Computed values

Crystal  Symmetry  System  Functional  Strain energy per atom [meV/atom]  Average in-plane normal stress (+ tensile, − compressive) [GPa]
Ag2ZnPbS4  No. 82  -0.5% biaxial strain parallel to (001)  PET-OMat-S (machine-learned potential)  0.191  -0.247